| Formula | Symmetry | Method | Result |
|---|---|---|---|
| CrMnAl2 | P4mm | r2SCAN | electron occupation of the 3d subshell per chromium atom 5.2; occupied Cr 3d band centre relative to E_F -2.39 eV; electron occupation of the 3d subshell per manganese atom 5.7; occupied Mn 3d band centre relative to E_F -2.93 eV; electron occupation of the 3p subshell per aluminum atom 2.3; occupied Al 3p band centre relative to E_F -4.15 eV |
| CaMgZn17 | R3m | r2SCAN | electron occupation of the 3d subshell per zinc atom 10; occupied Zn 3d band centre relative to E_F -7.86 eV |
| CaHfSi2O7 | C2 | r2SCAN | electron occupation of the 5d subshell per hafnium atom 1.7; DOS-weighted average of E − E_VBM over occupied Hf 5d states -3.25 eV; electron occupation of the 3p subshell per silicon atom 0.9; DOS-weighted average of E − E_VBM over occupied Si 3p states -3.99 eV; electron occupation of the 2p subshell per oxygen atom 5.1; DOS-weighted average of E − E_VBM over occupied O 2p states -2.30 eV |
| Sc2HfSb3 | I4/mmm | r²SCAN+rVV10 | electron occupation of the 5p subshell per antimony atom 3.9; occupied Sb 5p band centre relative to E_F -3.24 eV |
| YRh5In4 | P4/mmm | r2SCAN | electron occupation of the 4d subshell per yttrium atom 2.0; occupied Y 4d band centre relative to E_F -2.80 eV; electron occupation of the 4d subshell per rhodium atom 8.5; occupied Rh 4d band centre relative to E_F -2.51 eV; electron occupation of the 5s subshell per indium atom 1.0; occupied In 5s band centre relative to E_F -6.88 eV |
| Sc2GeS | R-3m | r2SCAN | electron occupation of the 3d subshell per scandium atom 1.8; occupied Sc 3d band centre relative to E_F -2.51 eV; electron occupation of the 4s subshell per germanium atom 1.4; occupied Ge 4s band centre relative to E_F -8.26 eV; electron occupation of the 4p subshell per germanium atom 3.3; occupied Ge 4p band centre relative to E_F -1.78 eV |
| Rb2CeNi3S6 | Fmmm | r2SCAN | electron occupation of the 4p subshell per rubidium atom 6.0; DOS-weighted average of E − E_VBM over occupied Rb 4p states -10.81 eV; electron occupation of the 5d subshell per cerium atom 2.2; electron occupation of the 4f subshell per cerium atom 1.0; DOS-weighted average of E − E_VBM over occupied Ce 4f states -0.92 eV; electron occupation of the 3d subshell per nickel atom 8.7 |
| Y3PdSn3 | C2/m | r2SCAN | electron occupation of the 5p subshell per tin atom 3.0; occupied Sn 5p band centre relative to E_F -2.53 eV |
| Ba6Mg7H26 | Immm | r2SCAN | electron occupation of the 5p subshell per barium atom 6.0; DOS-weighted average of E − E_VBM over occupied Ba 5p states -11.77 eV; electron occupation of the 1s subshell per hydrogen atom 1.7; DOS-weighted average of E − E_VBM over occupied H 1s states -1.87 eV |
| Cs2PdF4 | P4/mmm | r2SCAN | electron occupation of the 5p subshell per cesium atom 6.0; DOS-weighted average of E − E_VBM over occupied Cs 5p states -6.78 eV; electron occupation of the 4d subshell per palladium atom 8.4; DOS-weighted average of E − E_VBM over occupied Pd 4d states -1.36 eV; electron occupation of the 2p subshell per fluorine atom 5.7; DOS-weighted average of E − E_VBM over occupied F 2p states -3.54 eV |
| La3Ga2Si4 | C2/m | r2SCAN | electron occupation of the 4p subshell per gallium atom 2.1; occupied Ga 4p band centre relative to E_F -3.52 eV; electron occupation of the 3p subshell per silicon atom 2.8; occupied Si 3p band centre relative to E_F -3.72 eV |
| Sn6AsTe3S2 | C2/m | r²SCAN+rVV10 | electron occupation of the 5s subshell per tin atom 1.8; occupied Sn 5s band centre relative to E_F -6.19 eV; electron occupation of the 5p subshell per tin atom 1.9; electron occupation of the 4s subshell per arsenic atom 1.7; occupied As 4s band centre relative to E_F -10.74 eV; electron occupation of the 4p subshell per arsenic atom 3.6 |
| Er2AlSi2 | Immm | r2SCAN | electron occupation of the 5d subshell per erbium atom 2.3; occupied Er 5d band centre relative to E_F -2.15 eV; electron occupation of the 3p subshell per aluminum atom 2.2; occupied Al 3p band centre relative to E_F -3.48 eV; electron occupation of the 3p subshell per silicon atom 3.0; occupied Si 3p band centre relative to E_F -3.08 eV |
| Ba2OF2 | P42/mcm | r2SCAN | electron occupation of the 5p subshell per barium atom 5.9; DOS-weighted average of E − E_VBM over occupied Ba 5p states -10.40 eV; electron occupation of the 2p subshell per oxygen atom 5.4; DOS-weighted average of E − E_VBM over occupied O 2p states -0.26 eV; electron occupation of the 2p subshell per fluorine atom 5.8; DOS-weighted average of E − E_VBM over occupied F 2p states -3.02 eV |
| CoTh6Cl15 | Im-3m | r²SCAN+rVV10 | electron occupation of the 3p subshell per chlorine atom 5.3; DOS-weighted average of E − E_VBM over occupied Cl 3p states -5.05 eV |
| YCdCr2O8 | I-4m2 | r²SCAN+U | electron occupation of the 4d subshell per yttrium atom 1.1; occupied Y 4d band centre relative to E_F -4.91 eV; electron occupation of the 4d subshell per cadmium atom 9.9; occupied Cd 4d band centre relative to E_F -8.16 eV; electron occupation of the 3d subshell per chromium atom 3.9; occupied Cr 3d band centre relative to E_F -5.63 eV |
| Ca3PdPt6B2 | R-3m | r2SCAN | electron occupation of the 4d subshell per palladium atom 9.5; occupied Pd 4d band centre relative to E_F -2.61 eV; electron occupation of the 5d subshell per platinum atom 9.0; occupied Pt 5d band centre relative to E_F -3.75 eV; electron occupation of the 2p subshell per boron atom 2.6; occupied B 2p band centre relative to E_F -5.38 eV |
| Ca2BiScO6 | P21/c | r2SCAN | electron occupation of the 2p subshell per oxygen atom 5.1; DOS-weighted average of E − E_VBM over occupied O 2p states -1.39 eV |
| CaLaNi8C2 | P6/mmm | r2SCAN | electron occupation of the 2p subshell per carbon atom 3.6; occupied C 2p band centre relative to E_F -5.65 eV |
| Ta3VMo2 | P4/mmm | r2SCAN | electron occupation of the 5d subshell per tantalum atom 3.9; occupied Ta 5d band centre relative to E_F -2.07 eV; electron occupation of the 3d subshell per vanadium atom 3.8; occupied V 3d band centre relative to E_F -1.57 eV; electron occupation of the 4d subshell per molybdenum atom 5.4; occupied Mo 4d band centre relative to E_F -2.03 eV |
| K3ZnBr5 | I4/mcm | r²SCAN+rVV10 | electron occupation of the 3p subshell per potassium atom 6.0; DOS-weighted average of E − E_VBM over occupied K 3p states -12.36 eV; electron occupation of the 3d subshell per zinc atom 10; DOS-weighted average of E − E_VBM over occupied Zn 3d states -5.89 eV; electron occupation of the 4p subshell per bromine atom 5.7; DOS-weighted average of E − E_VBM over occupied Br 4p states -1.49 eV |
| InSbSe4 | P2/m | r²SCAN+rVV10 | electron occupation of the 5s subshell per indium atom 1.0; occupied In 5s band centre relative to E_F -5.85 eV; electron occupation of the 5p subshell per indium atom 1.7; electron occupation of the 5s subshell per antimony atom 1.5; occupied Sb 5s band centre relative to E_F -9.84 eV; electron occupation of the 5p subshell per antimony atom 2.6 |
| Ti4Cr3Mn5 | Amm2 | r2SCAN | electron occupation of the 3d subshell per titanium atom 2.9; occupied Ti 3d band centre relative to E_F -1.45 eV; electron occupation of the 3d subshell per chromium atom 5.2; occupied Cr 3d band centre relative to E_F -2.10 eV; electron occupation of the 3d subshell per manganese atom 5.8; occupied Mn 3d band centre relative to E_F -2.37 eV |
| La4CuAl3O12 | Im-3m | r2SCAN | electron occupation of the 5d subshell per lanthanum atom 1.1; DOS-weighted average of E − E_VBM over occupied La 5d states -2.70 eV; electron occupation of the 4f subshell per lanthanum atom 0.2; DOS-weighted average of E − E_VBM over occupied La 4f states -1.69 eV; electron occupation of the 3d subshell per copper atom 8.8; DOS-weighted average of E − E_VBM over occupied Cu 3d states -3.71 eV |